Relaxed structures from a DFT study of Ga on Al's site next to a vacancy of O in Al2O3 (R-3c)

They can include metastable forms, forms that only their symmetry keeps from distorting, and reference structures, such as a clean host or a free molecule. Many lattices were held, and may come from another functional. Learned potentials proposed many of the starting structures, and made any amorphous part.

A supercell with the defect (75 Al, 1 Ga and 113 O atoms, charge -2), relaxed in r2SCAN:
189
Lattice="4.7596 10.9917 -4.3321 7.1393 -9.6178 -4.3321 -11.8989 -1.374 -4.3321" pbc="T T T"
Al 0.005 -0.007 -11.064
Al -0.036 -2.767 -10.6
Al -2.375 1.376 -10.588
Al 2.383 1.382 -10.564
O -0.921 -4.137 -9.751
O -3.111 2.861 -9.751
O -0.915 4.121 -9.763
O -3.107 5.377 -9.754
O -3.156 -5.267 -9.711
O 1.631 -2.858 -9.75
O -3.114 -2.805 -9.74
O -0.726 -1.26 -9.744
O 4.029 -1.271 -9.74
O -3.302 0.015 -9.742
O 1.462 -0.002 -9.732
O 6.226 0.006 -9.741
O 4.038 1.238 -9.709
O -0.732 1.261 -9.737
O 1.65 2.862 -9.729
Al -4.751 -5.505 -8.962
Al -0.046 -5.536 -8.931
Al -2.38 -1.368 -8.908
Al 2.374 -1.38 -8.902
Al 7.148 -1.348 -8.899
Al -4.765 2.745 -8.9
Al -0.001 2.75 -8.902
Al 4.758 2.75 -8.895
Al -2.366 6.861 -8.915
Al -4.753 -8.281 -8.469
Al -2.409 -4.126 -8.453
Al 2.347 -4.12 -8.43
Al -4.761 0.003 -8.42
Al 0 0.005 -8.42
Al 4.751 0.008 -8.407
Al 9.53 -0.01 -8.407
Al -2.383 4.121 -8.433
Al 2.383 4.126 -8.422
Al -4.769 8.194 -8.423
O -6.408 -8.36 -7.58
O -4.008 -6.796 -7.624
O 0.745 -6.755 -7.559
O -6.216 -5.491 -7.578
O -1.458 -5.504 -7.577
O 3.271 -5.486 -7.585
O -4.038 -4.232 -7.553
O 0.718 -4.23 -7.578
O 5.437 -4.192 -7.624
O -6.395 -2.641 -7.583
O -1.653 -2.635 -7.584
O 3.09 -2.628 -7.585
O 7.846 -2.609 -7.601
O -3.833 -1.362 -7.573
O 0.912 -1.371 -7.576
O 5.672 -1.354 -7.579
O 10.434 -1.39 -7.58
O -6.402 -0.112 -7.586
O -1.647 -0.105 -7.577
O 3.098 -0.108 -7.57
O 7.867 -0.091 -7.586
O -4.022 1.486 -7.587
O 0.725 1.487 -7.578
O 5.489 1.492 -7.571
O 10.247 1.481 -7.567
O -6.218 2.737 -7.576
O -1.462 2.745 -7.602
O 3.303 2.749 -7.583
O 8.061 2.753 -7.58
O -4.032 4.01 -7.586
O 0.727 4.013 -7.6
O 5.492 4.014 -7.576
O -6.407 5.601 -7.595
O -1.653 5.623 -7.613
O 3.11 5.618 -7.601
O -3.839 6.855 -7.581
O 0.922 6.884 -7.613
O -6.414 8.12 -7.575
O -1.647 8.139 -7.587
O -4.013 9.675 -7.552
O -3.831 -9.63 -7.539
O -1.533 -8.383 -7.414
Al -7.129 -6.871 -6.751
Al 0.008 5.505 -6.775
Al -2.362 -6.887 -6.736
Al 2.374 -6.872 -6.734
Al 9.502 -2.905 -6.741
Al -4.736 -2.753 -6.738
Al -0.01 -2.75 -6.743
Al 4.749 -2.725 -6.745
Al -7.171 1.378 -6.702
Al -2.376 1.385 -6.739
Al 2.372 1.391 -6.724
Al 7.137 1.381 -6.733
Al -4.778 5.488 -6.74
Al 4.748 5.495 -6.737
Al -2.359 9.613 -6.718
Al 2.392 -9.614 -6.252
Al -4.755 -5.492 -6.284
Al 0 -5.494 -6.267
Al 4.698 -5.466 -6.272
Al -7.091 -1.411 -6.267
Al -2.372 -1.368 -6.261
Al 2.369 -1.365 -6.255
Al 7.162 -1.376 -6.254
Al -4.77 2.742 -6.258
Al -2.395 6.872 -6.271
Al 2.383 6.879 -6.266
Al 7.14 6.856 -6.26
Al 0.008 2.779 -6.243
Al 4.746 2.759 -6.241
Ga -9.823 1.821 -5.723
O -0.817 4.274 -5.529
O 1.436 5.539 -5.49
O 4.052 6.783 -5.472
O 4.038 -9.718 -5.41
O 1.649 -8.134 -5.405
O 6.424 -8.124 -5.381
O 3.82 -6.869 -5.417
O -0.912 -6.848 -5.382
O -3.11 -5.613 -5.429
O 1.647 -5.601 -5.409
O 6.276 -5.541 -5.409
O -5.481 -4.014 -5.418
O -0.727 -4.003 -5.419
O 3.994 -3.983 -5.425
O -8.045 -2.777 -5.422
O -3.279 -2.747 -5.422
O 1.45 -2.74 -5.415
O 6.193 -2.729 -5.421
O -10.233 -1.563 -5.398
O -5.439 -1.508 -5.418
O -0.728 -1.472 -5.413
O 4.02 -1.471 -5.414
O -3.093 0.116 -5.412
O 1.643 0.111 -5.409
O 6.412 0.115 -5.416
O -5.626 1.373 -5.401
O -0.92 1.395 -5.411
O 3.839 1.368 -5.419
O -7.831 2.554 -5.359
O -3.116 2.642 -5.425
O 1.662 2.635 -5.429
O 6.409 2.64 -5.415
O -5.505 4.23 -5.419
O 4.021 4.229 -5.418
O -3.329 5.504 -5.429
O 6.221 5.486 -5.42
O -0.749 6.804 -5.442
O 6.414 8.322 -5.412
O 1.657 8.372 -5.421
O 3.848 9.635 -5.415
O -7.671 -0.002 -5.34
Al 4.764 -8.235 -4.569
Al -2.377 -4.124 -4.584
Al 2.366 -4.113 -4.571
Al -4.744 -0.003 -4.571
Al -0.002 0.016 -4.556
Al 4.76 0.011 -4.571
Al -2.396 4.139 -4.598
Al 4.748 8.235 -4.578
Al -9.376 -0.13 -4.532
Al 2.336 4.168 -4.44
Al -0.058 5.577 -4.175
Al 2.376 -6.867 -4.091
Al -4.75 -2.74 -4.099
Al -0.001 -2.738 -4.091
Al 4.765 -2.749 -4.099
Al -7.109 1.361 -4.063
Al -2.378 1.39 -4.09
Al 2.369 1.371 -4.086
Al 4.745 5.484 -4.103
O 0.744 4.177 -3.556
O 3.128 5.447 -3.381
O 3.113 -5.385 -3.253
O 0.926 -4.124 -3.26
O 3.111 -2.862 -3.25
O -1.649 -2.846 -3.257
O -1.693 2.893 -3.267
O -4.009 -1.261 -3.248
O 0.732 -1.26 -3.249
O -6.177 -0.01 -3.215
O -1.455 0.02 -3.244
O 3.309 -0.013 -3.244
O -4.018 1.267 -3.239
O 0.724 1.278 -3.234
O 3.088 2.792 -3.221
Al -0.014 2.975 -2.502
Al -2.36 -1.361 -2.398
Al 2.383 -1.382 -2.403
Al 0.025 0.055 -1.913
